Q: What does TASK give for ordered InP0.4Sb0.6 (space group #119)?
A: The hole mass (harmonic mean over directions) is 0.086 m_e.